PBEsol predicts that the band of the scissor of NH2 bonded to two Hf (3 modes per cell) at the reacting site before the step N-H* + HfCl4 → N-HfCl3* + HCl on aminated monoclinic HfO2(001) with 3.8 bridging NH2 and 3.8 bridging OH per nm² (cell covering 1.1 square nanometres) (remark: not checked against measurements; rough, from few k-points) has an infrared intensity (per cell, summed over both in-plane directions) of 4.8 km/mol.
harmonic transition-state theory on RPBE//rev-vdW-DF2 gives the reaction CF3C(O)O* → CF2C(O)O* + F* on Ir(100) a log10 of the forward rate constant in s⁻¹ (200 °C) of -4.0, a log10 of the forward rate constant in s⁻¹ (300 °C) of -1.0, a log10 of the forward rate constant in s⁻¹ (400 °C) of 1.1 and a log10 of the backward rate constant in s⁻¹ (300 °C, per site at unit coverages) of 4.6.
LAK on r2SCAN geometries gives an O atom (bonded to 4 In at 2.17 to 2.29 Å) in amorphous ternary oxide containing indium and gallium in a mole ratio of 2 to 1 (pristine, quenched model 7) (remark: such values missed their lab check; a learned potential made the glass) a quadrupole coupling C_Q of ¹⁷O of -2.03 MHz.
PBE0-D3(BJ)//ωB97X-D3(BJ) predicts that the gas-phase dissociation ScCp2Br → ScCpBr + Cp (remark: not checked against measurements) has a bond dissociation energy at 0 K of 4.07 eV.
rev-vdW-DF2 predicts that the band of the torsion of OH bonded to Si (one mode per cell) at the reacting site after the step O-Ru(C5H5)* + H2O + H2O → O-Ru(OH)* + CpH + H2O (earlier: RuCp2 binds at O-H and loses Cp as CpH) on α-cristobalite SiO2(101) with a single-silanol density of 4.9 nm⁻² (cell covering 1.6 square nanometres) (remark: such values missed their lab check in r2SCAN+rVV10; the product may have lower forms) has a harmonic wavenumber of 802 cm-1.
r2SCAN predicts that a Zn atom (with a share of the trapped electrons; neighbours O at 1.96, 2.01 and 2.16 Å; nearest metal Ga at 2.61 Å; 1.9 Å from the defect) at an O vacancy holding one H (charge -1; as H on metal; the missing O was bonded to 1 Ga and 3 Zn; nearest metals Ga at 1.7 Å, Zn at 1.9 Å, Zn at 2.1 Å, Zn at 2.3 Å and Ga at 3.5 Å) in amorphous Ga-Zn oxide (Ga:Zn = 1:2) (remark: not checked against measurements; a learned potential made the glass; metals trap two of the electrons, and in HSE06 such forms are almost never as stable as charge +1; without the cell's charged background, about 0.2 eV higher per unit of positive charge; with the core hole its sign may differ) has an initial-state Zn 1s binding-energy shift (relative to its element's mean in the defect-free film) of 0.47 eV and an initial-state Zn 1s binding-energy shift (relative to the same atom without the defect) of 0.18 eV.
ωB97M-V//ωB97X-D3(BJ) gives an intermediate minimum on the potential energy surface for the gas-phase ligand exchange Pt(CH2CHCH2)2 + GeH4 → PtH(CH2CHCH2) + GeH3CH2CHCH2 (singlet state, reacting bonds present: old Pt–C and new Pt–H only) (remark: not checked against measurements) an enthalpy at 298 K relative to the separated reactants of -10.9 kJ/mol.
optB88-vdW//rev-vdW-DF2 predicts that SiH2CH3 adsorbed on the Si-terminated (10-12) face of NbSi2 after preadsorption of 7.8 CH3 species per nm² (1.53 nm² of surface per periodic cell) (remark: the same calculation in rev-vdW-DF2 missed its lab check on clean surfaces; the surface itself rearranges; the layer rearranges into a higher form than its reference, and a lower one may exist; an adsorbed state may be short-lived; may include a further rebuilding of the surface) has a formation energy (against CH4(g), SiH4(g) and H2(g)) of 0.44 eV and a change in adsorption energy from the clean surface (positive if weaker) of 1.08 eV.
HSE06 predicts that the Ru_Ge defect in alpha-quartz germanium oxide [P3121, no. 152] (each chemical potential set to the energy per atom of the pure element) (remark: a hybrid suits this metal reservoir poorly; not checked against measurements) has a formation energy with Fermi level at valence band top (charge +2) of 0.24 eV.
HSE06 predicts that the As_Ge defect in triclinic ordered GeSe0.25S0.75 [P-1, no. 2] (ordered alloy, site 2i, nearest neighbors S ×2 and Se ×1, mean distance 2.47 Å, μ set to pure-element values) (remark: not checked against measurements) has a formation energy with Fermi level in mid gap of 0.92 eV, a most stable charge with Fermi level in mid gap of 1 e, a formation energy with Fermi level at valence band top (charge +1) of 0.10 eV and a formation energy with Fermi level at valence band top (charge -1) of 2.21 eV.
rev-vdW-DF2 predicts that the reaction Ni(iPr-dad)2* → Ni(CH3CH(CH3)NCHCHNC(CH3)CH3)(iPr-dad)* + H* on Ni/Si-terminated NiSi(111) precovered with 0.6 iPr-dad per nm² (1.54 nm² cell, iPr-dad: 1,4-diisopropyl-1,4-diazabutadiene) (remark: this method missed its lab check on clean surfaces' barriers; any barrier to entering the layer is left out) has an energy of the transition state relative to the gas-phase reactant of -0.18 eV.
rev-vdW-DF2 gives Ru(Me-amd)2(CO)2 adsorbed on Ru(0001) precovered with 5.0 CH3 per nm² (1.59 nm² cell, Me-amd: N,N'-dimethylacetamidinate) (remark: this method missed its lab check on clean surfaces; it binds differently on the clean surface) a change in adsorption energy from the clean surface (positive if weaker) of 2.57 eV.
ωB97X-D3(BJ) predicts that the ligand-exchange pathway from ZrHCl3 + BH3 to ZrH2Cl2 + BH2Cl in the gas phase has a Zr-H distance (new bond in the first product) of 1.83 Å, a Zr-H Mayer bond order (new bond in the first product) of 0.97 and a Hirshfeld charge on the Zr in the first product of 0.67 e.
binary-encounter-Bethe (BEB) theory on G0W0 levels//ωB97X-D3(BJ) predicts that gaseous RuCl2(CO)4 (name: tetracarbonyldichlororuthenium) (remark: not checked against measurements) has an electron-impact ionization rate coefficient (Maxwellian electrons, kT = 2 eV) of 6.3e-16 m³/s, an electron-impact ionization rate coefficient (Maxwellian electrons, kT = 3 eV) of 4.9e-15 m³/s, an electron-impact ionization rate coefficient (Maxwellian electrons, kT = 5 eV) of 3.1e-14 m³/s and an electron-impact ionization rate coefficient (Maxwellian electrons, kT = 10 eV) of 1.6e-13 m³/s.
r2SCAN predicts that an O atom (bonded to 3 In and 1 Zn; 3.72 Å from the defect) at an O vacancy (charge +2; the missing O was bonded to 3 In and 1 Zn; nearest metals Zn at 2.1 Å, In at 2.4 Å, In at 2.5 Å, In at 3.0 Å and Zn at 3.7 Å) in amorphous In-Zn oxide (In:Zn = 2:1) (remark: such values missed their lab check; a learned potential made the glass; includes a lasting rearrangement of the glass) has a quadrupole coupling C_Q of ¹⁷O of 4.55 MHz and a field-gradient asymmetry η of 0.41.
HSE06 predicts that B on Si's site next to Mg on Si's site in beta-Si3N4 [P63/m] (charge -2, spin 1/2, about Cs symmetry, nucleus: Si with 4 N at 1.73 to 1.77 Å, 3.19 Å from the atom with the most spin, mean of 2 alike) (remark: the isotropic part lacks core polarization) has a principal ²⁹Si hyperfine value (smallest in size) of 1.72 MHz, a principal ²⁹Si hyperfine value (middle in size) of 3.62 MHz and a principal ²⁹Si hyperfine value (largest in size) of 3.66 MHz.
r2SCAN+rVV10 gives the etch step *Al + *OH + HF(g) + NH3(g) → *Al-F + H2O(g) + NH3(g) (HF turning OH into H2O, with NH3 as the proton's relay) on OH/H-terminated AlN(10-10) (one OH per surface Al, one H per surface N) (computational cell spanning 0.93 nm² in the surface plane) (remark: not checked against measurements; the surface is metastable, as it has a lower form) a co-adsorption energy of both molecules before reaction (negative if bound) of -1.36 eV, a reaction energy (from the separated reactants to the separated products) of -0.43 eV, a reaction energy (from the separated reactants to the adsorbed products, before desorption) of -1.60 eV and a desorption energy of both gaseous products of 1.17 eV.
rev-vdW-DF2 gives an ordered monolayer of the phosphonic acid C7H9O3P (R-PO(OH)2 → RPO3H* + ½ H2, R = benzyl) on bare Mo(110) substrate (coverage 4.09 molecules nm⁻², 2 per surface cell) (remark: not checked against measurements) a reaction energy per molecule (from the uncoated surface and the gas, negative if favourable) of -3.19 eV, a reaction energy per area (from the uncoated surface and the gas, negative if favourable) of -13.0 eV/nm² and a work function of the uncoated surface of 4.84 eV.
r2SCAN+rVV10 gives the band of the bend of CH bonded to two C and Co (mixed with the C-C stretch of CH bonded to two C and Co; the 3rd highest in wavenumber of 6 such; 2 modes per cell) at the reacting site after the step CoCp(CO)2 → Co(C5H5)(CO)* + CO* on adsorbate-free Rh(111) (cell covering 1.0 square nanometres) (remark: the product may have lower forms) a share of the named motion in the band of 80 %.
HSE06 predicts that C on O's site next to Hf on Zr's site in monoclinic ZrO2 [P21/c] (charge +1, spin 1/2, on the O site with 3 Zr at a mean 2.09 Å, about C1 symmetry, nucleus: O with 3 Zr at 2.05 to 2.15 Å, 2.75 Å from the atom with the most spin) has an isotropic ¹⁷O hyperfine coupling a of -6.99 MHz, an axial ¹⁷O hyperfine coupling b (A∥ = a + 2b) of -3.81 MHz, a net spin on the atom (in its Voronoi cell) of 0.030 electrons, a net s spin on the atom (in its PAW sphere) of 0.001 electrons and a net p spin on the atom (in its PAW sphere) of 0.017 electrons.
rev-vdW-DF2 predicts that an ordered monolayer of the carboxylic acid C9H18O2 (R-COOH → RCOO* + ½ H2, R = octyl) on bare Pd(111) (3.81 molecules per nm², 1 per cell) (remark: this kind of calculation missed its lab check; r2SCAN+rVV10's magnetism here may be an artefact) has a monolayer thickness (from the uncoated surface's top atom to the molecules', not counting H) of 9.4 Å.
PW6B95-D3(BJ)//ωB97X-D3(BJ) gives the reactant complex of the gas-phase reaction Si(CH3)3(NHSi(CH3)3) + Si(NH2)(OSiH3)3 → Si(CH3)3(NH2) + Si(CH3)3(NHSi(OSiH3)3) (singlet; second reactant: a molecular model of an amino group on oxide; surface modeled: silicon oxynitride) (remark: not checked against measurements) an enthalpy at 298 K relative to the separated reactants of -34.2 kJ/mol.
HISS gives Cu on Hf's site in HfSiO4 [I41/amd] (net spin 4 μB at charge +1 and 3 μB at charge 0) (remark: the same atoms are lower as another defect; the spin is unsure) a mass-weighted displacement ΔQ between the charge states (+1/0) of 3.39 amu^½ Å and a largest displacement of an atom between the charge states (+1/0) of 0.24 Å.
HSE06 gives the Si_Ga–O_As pair in zinc-blende gallium(III) arsenide (charge -1, spin 1/2, about Cs symmetry, nucleus: As with 4 Ga at 2.44 to 2.68 Å, 2.68 Å from the atom with the most spin, mean of 2 alike) (remark: this charge is never the stable one; the isotropic part lacks core polarization; in a test radical the isotropic part was over 25% off the all-electron value) an isotropic ⁷⁵As hyperfine coupling a of 299 MHz and an axial ⁷⁵As hyperfine coupling b (A∥ = a + 2b) of 11.2 MHz.
LAK on r2SCAN geometries gives an O atom (bonded to 2 In and 2 Ga at 1.87 to 2.21 Å) in amorphous In-Ga-Zn oxide (In:Ga:Zn = 1:4:1) (defect-free, quenched sample 7) (remark: such values missed their lab check; a learned potential made the glass) a quadrupole coupling C_Q of ¹⁷O of -2.81 MHz.
HSE06 on r2SCAN geometries predicts that an O atom (bonded to 2 In and 1 Ga; 3.81 Å from the defect) at an O vacancy holding one H (charge -1; as H on metal; the missing O was bonded to 2 Ga; nearest metals Ga at 1.4 Å, Ga at 1.7 Å, Ga at 2.6 Å, In at 2.9 Å and In at 3.5 Å) in amorphous ternary oxide containing indium and gallium in a mole ratio of 1 to 2 (remark: such values missed their lab check; a learned potential made the glass; metals trap two of the electrons, and in HSE06 such forms are almost never as stable as charge +1) has a quadrupole coupling C_Q of ¹⁷O of 5.52 MHz.
RPBE//rev-vdW-DF2 gives cleavage of Al(C2H5)3F* into Al(C2H5)3* + F* on a D0₂₃ ZrAl3(110) slab terminated by Al (remark: further bonds break past the saddle) an activation barrier from the adsorbed reactant of 0.90 eV.
PBEsol on r2SCAN geometries predicts that an additional zinc atom in the amorphous Ga2O3 matrix (charge q = +2, EF − E_VBM = Eg/2, mean of the per-cell minimum-energy sites) (remark: not checked against measurements; a learned potential made the glass) has a solution energy (against bulk Zn) of -2.24 eV and a solution energy (against a free Zn atom) of -3.82 eV.
r2SCAN with HSE06 band edges gives the Rh_Ta defect in anosovite-type tantalum(V) nitride (site 8f (6 N, ⟨d⟩ = 2.09 Å), Δμ(Rh) = -0.3 eV, Δμ(Ta) = -1.68 eV) (remark: not checked against measurements) a formation energy with Fermi level at valence band top (charge -2) of 7.72 eV and a formation energy with Fermi level at valence band top (charge -4) of 13.11 eV.
PBEsol on rescaled r2SCAN geometries predicts that (111) cleavage through a layer of substitutional Sn on Cu sites in cubic copper (Cu) [Fm-3m, no. 225] (1 Sn per 9 primitive in-plane unit cells (planar density 2.01 × 10¹⁴ cm⁻²), electrically neutral cell, fracture plane between layers initially 2.06 Å apart) (remark: the same calculation in r2SCAN missed its lab check) has a change in the relaxed work of separation per Sn atom (its segregation energy from the crystal to the new surface, negative if it embrittles) of -1.45 eV and a relative change in the relaxed work of separation (from the pure crystal's) of -14.3 %.
r2SCAN gives the Fe_Si defect in zinc-blende Si0.5Ge0.5 (ordered phase of the alloy, minimum-energy defect configuration at each q) (remark: not checked against measurements) a relaxation volume (charge -2, Fermi level at the valence band top) of 2.7 Å³, a relaxation volume (charge -2, Fermi level at the conduction band bottom) of 8.3 Å³, a slope of the formation energy with tensile biaxial strain in the (001) plane (charge -2, Fermi level at the valence band top, minimum over orientations) of -30 meV/%, a slope of the formation energy with tensile biaxial strain in the (001) plane (charge -2, Fermi level at the valence band top, maximum over orientations) of 4 meV/%, a slope of the formation energy with tensile strain under uniaxial stress along [110] (charge -2, Fermi level at the valence band top, minimum over orientations) of -14 meV/% and a slope of the formation energy with tensile strain under uniaxial stress along [110] (charge -2, Fermi level at the valence band top, maximum over orientations) of 2 meV/%.
r2SCAN gives an O atom (bonded to 1 In and 3 Ga; 3.14 Å from the defect) at an O vacancy holding one H (charge -1; as H on metal; the missing O was bonded to 2 In, 1 Ga and 1 Zn; nearest metals In at 1.8 Å, Zn at 1.9 Å, Ga at 2.3 Å, In at 2.6 Å and Zn at 3.0 Å) in amorphous InGaZnO4 (remark: such values missed their lab check; a learned potential made the glass; it may ionize in a larger cell; metals trap two of the electrons, and in HSE06 such forms are almost never as stable as charge +1) a quadrupole coupling C_Q of ¹⁷O of -2.94 MHz and a field-gradient asymmetry η of 0.76.